Simulation summary

Formula & Space group & Method & L* (CIELAB colour) & Redness (a*) & CIELAB b* & CIELAB chroma C* \\
\hline
SrAg2Al2 & I4/mmm & DFT (r2SCAN) & 87 & -1 & 7 & 7 \\